Computed values

* Ru(0001) (clean surface), reacted AsH3 (split into As (on Ru) and 3 × H (on Ru)), areal coverage of 0.99 per square nanometer: r2SCAN on r2SCAN+rVV10 geometries (remark: other products may be lower) work function with the adsorbate 5.04 eV